Computed values

* Ru3Co3Ge2Si4 (No. 38), neutral cobalt-on-ruthenium antisite (next to 4 Co, 2 Ge, 2 Ru and 6 Si), 36-atom cell, from the pure elements: HSE06 (remark: doubtful: it includes the strain energy of another functional's geometry) defect formation enthalpy ΔH_f 0.84 eV
* HfSn3S3Se5 (No. 156), neutral selenium-on-tin antisite (site 3 of 3), 36-atom cell, from the pure elements: optB88-vdW (remark: doubtful: it includes the strain energy of another functional's geometry) defect formation enthalpy ΔH_f 1.55 eV